According to r2SCAN+rVV10, a C atom (in C14H20HfO; bonded to H and 2 C, and to 2 Mo of the surface; one of 3 alike) of reacted Hf(MeCp)2Me(OMe) (rearranged) on bare (110)-oriented molybdenum surface (coverage 0.65 per nm²) (remark: other products may be lower) has a length of the C–H bond of 1.09 Å, a minimum C–C bond length of 1.47 Å, a C-C bond length (max) of 1.49 Å, a shortest C(adsorbate)–Mo(surface) bond length of 2.35 Å, a longest C–Mo bond length to the surface of 2.48 Å and a vertical offset Δz from the highest non-H atom of the pre-adsorption surface of 2.1 Å.

At the r2SCAN+rVV10 level, a C atom (in CH3; bonded to 3 H, and to 3 Co of the surface) of the adsorbed product of the step GaMe3 → GaMe2* + Me* on bare (0001)-oriented cobalt surface (coverage 1.19 per nm²) (remark: the product may have lower forms) shows a length of the C–H bond of 1.11 Å, a shortest C(adsorbate)–Co(surface) bond length of 2.16 Å, a longest C–Co bond length to the surface of 2.17 Å and a vertical offset Δz from the highest non-H atom of the pre-adsorption surface of 1.7 Å.

According to r2SCAN+rVV10, a C atom (in C3H8N; bonded to 3 H and C) of the adsorbed product of the step Hf(NEtMe)4 → Hf(NEtMe)3* + NEtMe* on bare α-quartz SiO2(0001), closed by siloxane bridges (coverage 0.70 per nm²) (remark: the product may have lower forms) has a length of the C–H bond of 1.09 Å, a carbon–carbon bond length of 1.52 Å and a vertical offset Δz from the highest non-H atom of the pre-adsorption surface of 2.7 Å.

At the r2SCAN+rVV10 level, a C atom (bonded to 3 H and C; one of 2 alike) of intact adsorbed iPrOH on bare MgO(100) (coverage 0.71 per nm²) shows a length of the C–H bond of 1.09 Å, a carbon–carbon bond length of 1.51 Å and a vertical offset Δz from the highest non-H atom of the pre-adsorption surface of 3.6 Å.

At the r2SCAN+rVV10 level, a C atom (in C6H14NSi; bonded to 3 H and C; one of 2 alike) of reacted SiH3(NiPr2) (split into C6H14NSi (on N and Si), H (on Si) and 2 × H (on N)) on bare (0001)-oriented β-Si₃N₄ surface (coverage 0.67 per nm²) (remark: the surface is metastable, as it has a lower form; other products may be lower) shows a length of the C–H bond of 1.09 Å, a carbon–carbon bond length of 1.53 Å and a vertical offset Δz from the highest non-H atom of the pre-adsorption surface of 3.8 Å.

At the r2SCAN+rVV10 level, a C atom (in C8H13Pt; bonded to H and 2 C, and to 3 Ta of the surface) of reacted Pt(MeCp)Me3 (split into C8H13Pt (on Ta) and CH3 (on Ta)) on bare (110)-oriented tantalum surface (coverage 0.81 per nm²) (remark: other products may be lower) shows a length of the C–H bond of 1.15 Å, a minimum C–C bond length of 1.51 Å, a C-C bond length (max) of 1.54 Å, a shortest C(adsorbate)–Ta(surface) bond length of 2.25 Å, a longest C–Ta bond length to the surface of 2.66 Å and a vertical offset Δz from the highest non-H atom of the pre-adsorption surface of 1.8 Å.

At the r2SCAN+rVV10 level, a C atom (bonded to 3 H and C) of intact adsorbed EtOH on aminated m-HfO₂(001) with 3.8 bridging NH₂/nm² and 3.8 bridging OH/nm² (coverage 0.95 per nm²) (remark: the surface is metastable, as it has a lower form) shows a length of the C–H bond of 1.09 Å, a carbon–carbon bond length of 1.51 Å and a vertical offset Δz from the highest non-H atom of the pre-adsorption surface of 3.0 Å.

At the r2SCAN+rVV10 level, a C atom (bonded to 3 H and Si; C-Si 1.87 Å) of intact adsorbed SiMe3(NMe2) on clean Si(111) 2×2, adatom/rest-atom reconstructed (coverage 0.65 per nm²) (remark: the real surface's full reconstruction is left out) shows a length of the C–H bond of 1.09 Å and a vertical offset Δz from the highest non-H atom of the pre-adsorption surface of 4.7 Å.

At the r2SCAN+rVV10 level, a C atom (bonded to 3 H and C; one of 3 alike) of intact adsorbed GaEt3 on amorphous Al2O3 with 7.2 F per nm² (coverage 0.90 per nm²) (remark: one small patch, and a learned potential made the glass; the surface is metastable, as it has a lower form; a bond of the surface opens) shows a length of the C–H bond of 1.09 Å, a carbon–carbon bond length of 1.53 Å and a vertical offset Δz from the highest non-H atom of the pre-adsorption surface of 2.2 Å.

At the r2SCAN+rVV10 level, a C atom (bonded to H, O and 2 C) of intact adsorbed AlMe2(OiPr) on clean cubic TaN(100) in a distorted geometry (coverage 0.65 per nm²) (remark: the thin slab distorts; the surface is metastable, as it has a lower form) shows a length of the C–H bond of 1.09 Å, a length of the C–O bond of 1.44 Å, a carbon–carbon bond length of 1.52 Å and a vertical offset Δz from the highest non-H atom of the pre-adsorption surface of 2.4 Å.

According to r2SCAN+rVV10, a C atom (in C6H14NSi; bonded to H, N and 2 C; one of 2 alike) of reacted SiH3(NiPr2) (split into C6H14NSi (on Pt) and 3 × H (on Pt)) on bare (111)-oriented platinum surface (coverage 0.94 per nm²) (remark: other products may be lower) has a length of the C–H bond of 1.09 Å, a length of the C–N bond of 1.48 Å, a carbon–carbon bond length of 1.53 Å and a vertical offset Δz from the highest non-H atom of the pre-adsorption surface of 4.2 Å.

At the r2SCAN+rVV10 level, a C atom (in C7H9Ru; bonded to 3 H and C) of the adsorbed product of the step Ru(EtCp)2 → Ru(EtCp)* + EtCp* on (2×2) phase of fcc-site O on Ir(111) at 1/4 ML coverage (coverage 0.98 per nm²) (remark: the product may have lower forms) shows a length of the C–H bond of 1.09 Å, a carbon–carbon bond length of 1.52 Å and a vertical offset Δz from the highest non-H atom of the pre-adsorption surface of 2.8 Å.

At the r2SCAN+rVV10 level, a C atom (in C4H12NSi; bonded to 2 H, N and C; one of 2 alike) of the adsorbed product of the step SiH2(NEt2)2 → SiH2(NEt2)* + NEt2* on unfunctionalized (101̄0) face of ZnO in the wurtzite structure (coverage 0.75 per nm²) (remark: the product may have lower forms) shows a length of the C–H bond of 1.10 Å, a length of the C–N bond of 1.50 Å, a carbon–carbon bond length of 1.52 Å and a vertical offset Δz from the highest non-H atom of the pre-adsorption surface of 2.3 Å.

At the r2SCAN+rVV10 level, a C atom (in C3H10AlN2O; bonded to 3 H and C; one of 2 alike) of the adsorbed product of the step N-AlMe(OiPr)* + N2H4 → N-Al(OiPr)(NHNH2)* + CH4 (earlier: AlMe2(OiPr) monomer binds at N-H and loses Me as CH4) on AlN(101̄0) slab with each top Al terminated by a single NH₂ and each top N by a single H (coverage 1.08 per nm²) (remark: the product may have lower forms) shows a length of the C–H bond of 1.09 Å, a carbon–carbon bond length of 1.53 Å and a vertical offset Δz from the highest non-H atom of the pre-adsorption surface of 2.3 Å.

At the r2SCAN+rVV10 level, a C atom (in C4H10AlO; bonded to 3 H and Al) of the adsorbed product of the step AlMe2(OiPr) → AlMe(OiPr)* + Me* on bare W(110) (coverage 0.88 per nm²) (remark: the product may have lower forms) shows a length of the C–H bond of 1.09 Å, a length of the C–Al bond of 1.96 Å and a vertical offset Δz from the highest non-H atom of the pre-adsorption surface of 4.1 Å.

According to r2SCAN+rVV10, a C atom (bonded to 3 H and C) of intact adsorbed EtOH on fluorinated anatase TiO₂(101), with 5.2 terminal F and 5.2 bridging F per nm² (coverage 0.86 per nm²) has a length of the C–H bond of 1.09 Å, a carbon–carbon bond length of 1.51 Å and a vertical offset Δz from the highest non-H atom of the pre-adsorption surface of 2.1 Å.

At the r2SCAN+rVV10 level, a C atom (in C2H5Zn; bonded to 2 H, C and Zn) of reacted ZnEt2 (split into C2H5Zn (on Cu and O) and C2H5O (with O from the slab, with no bond to the surface)) on bare Cu2O(111) (coverage 0.81 per nm²) (remark: another termination may be more stable; the surface is metastable, as it has a lower form; includes a rearrangement of the slab; other products may be lower) shows a length of the C–H bond of 1.09 Å, a carbon–carbon bond length of 1.53 Å, a length of the C–Zn bond of 1.95 Å and a vertical offset Δz from the highest non-H atom of the pre-adsorption surface of 2.4 Å.

According to r2SCAN+rVV10, a C atom (bonded to 3 H and C; one of 2 alike) of intact adsorbed iPrOH on hydroxylated hexagonal La₂O₃(0001) (10.0 OH/nm²) (coverage 0.83 per nm²) (remark: one of several forms of this termination; the surface is metastable, as it has a lower form) has a length of the C–H bond of 1.09 Å, a carbon–carbon bond length of 1.52 Å and a vertical offset Δz from the highest non-H atom of the pre-adsorption surface of 1.8 Å.

According to r2SCAN+rVV10, a C atom (in C9H17N2Zr; bonded to H, 2 C and Zr; one of 5 alike) of reacted ZrCp(NMe2)3 (split into C9H17N2Zr (on Si and Ti) and C2H6N (on Ti)) on clean C54-TiSi₂(001) (coverage 0.64 per nm²) (remark: the thin slab distorts; the surface is metastable, as it has a lower form; other products may be lower) has a length of the C–H bond of 1.08 Å, a minimum C–C bond length of 1.41 Å, a C-C bond length (max) of 1.42 Å, a length of the C–Zr bond of 2.51 Å and a vertical offset Δz from the highest non-H atom of the pre-adsorption surface of 4.5 Å.

According to r2SCAN+rVV10, a C atom (bonded to 2 H, C and S) of intact adsorbed BuSH on unpassivated germanium (100) in the p(2×2) tilted-dimer structure (coverage 0.78 per nm²) has a length of the C–H bond of 1.09 Å, a carbon–carbon bond length of 1.52 Å, a length of the C–S bond of 1.82 Å and a vertical offset Δz from the highest non-H atom of the pre-adsorption surface of 1.6 Å.

According to r2SCAN+rVV10, a C atom (bonded to H and 2 C, and to Al of the surface) of intact adsorbed CoCp(CO)2 on bare (111)-oriented aluminum surface (coverage 0.91 per nm²) (remark: partly dissociated, with a bond stretched by over 18%) has a length of the C–H bond of 1.09 Å, a minimum C–C bond length of 1.46 Å, a C-C bond length (max) of 1.48 Å, a carbon–aluminum bond distance to the surface of 2.09 Å and a vertical offset Δz from the highest non-H atom of the pre-adsorption surface of 2.5 Å.

At the r2SCAN+rVV10 level, a C atom (in C5H7O2; bonded to 3 H and C; one of 2 alike) of reacted acetylacetone (enol) (split into C5H7O2 (on Y) and H (on O)) on fluorinated bixbyite Y₂O₃(111) surface (3.1 bridging F/nm²) (coverage 0.52 per nm²) (remark: other products may be lower) shows a length of the C–H bond of 1.09 Å, a carbon–carbon bond length of 1.50 Å and a vertical offset Δz from the highest non-H atom of the pre-adsorption surface of 3.0 Å.

At the r2SCAN+rVV10 level, a C atom (in CH4GaO; bonded to 3 H and Ga) of the adsorbed product of the step O-GaMe2* + H2O → O-GaMe(OH)* + CH4 (earlier: GaMe3 binds at O-H and loses Me as CH4) on hydroxylated rutile SnO₂(110), 4.7 OH_t and 4.7 OH_b per nm² (coverage 0.78 per nm²) (remark: the product may have lower forms) shows a length of the C–H bond of 1.09 Å, a length of the C–Ga bond of 1.94 Å and a vertical offset Δz from the highest non-H atom of the pre-adsorption surface of 2.3 Å.

At the r2SCAN+rVV10 level, a C atom (bonded to 2 H, C and Al; one of 2 alike) of intact adsorbed AlEt3 on clean (110)-oriented GaAs surface (coverage 0.74 per nm²) (remark: partly dissociated, with a bond stretched by over 18%) shows a length of the C–H bond of 1.10 Å, a carbon–carbon bond length of 1.53 Å, a length of the C–Al bond of 1.97 Å and a vertical offset Δz from the highest non-H atom of the pre-adsorption surface of 3.1 Å.